DFT results

Calculations on V5Mn4Fe2 intermetallic in #166 with r2SCAN yield a total magnetic moment per atom of 0.39 μB per atom.
Calculations on the lead gallium tantalum oxide Pb2GaTaO6 in #146 with r2SCAN yield a total magnetic moment per atom of 0.00 μB per atom.
With HSE06, we obtain for K3MoO4(OH) in #62 a total magnetic moment per atom of 0.00 μB per atom.
With r2SCAN, we obtain for KZr5O2N4 in #166 a total magnetic moment per atom of 0.00 μB per atom.